First-principles data

Q: What does PBE give for a Zn-for-Al substitution (ZnAl) in copper aluminum telluride (CuAlTe2) [I-42d] (1 in every 8 substituted)?
A: The energy of substitution is 0.38 eV.

Task: estimate the PBE+D3(BJ) result for a sheet of WMoTe4 [Cm] (1 layer).
Answer: electron affinity 3.58 eV

Q: What does PBEsol give for a (11-20)-oriented surface of Al2CS [R3m] (t_film = 3.4 Å)?
A: The workfunction is 4.71 eV.

Q: What does MACE-MPA-0 (machine-learned potential) give for AlIn2PAs2 [Imm2]?
A: The E_form is -0.33 eV/atom.

Q: What does r2SCAN give for a (110) film of FeCo (ca. 10 Å thick, outermost iron exchanged for silver)?
A: The computed band gap Eg is 0.00 eV.

Q: What does PBE give for ordered Cd0.5Hg0.5Te [Cm]?
A: The computed electronic gap between occupied and empty levels is 0.000 eV.

Task: estimate the PBEsol result for a (110)-oriented surface of B2 CoGa [Pm-3m] (t_film = 8.2 Å).
Answer: workfunction 4.94 eV

Q: What does PET-OMat-S (machine-learned potential) give for a neutral Ge vacancy (VGe) (site 2 of 4) in ordered Ge0.8Si0.2 [C2/m] (30-atom supercell, Ge-rich conditions)?
A: The formation energy is 2.46 eV.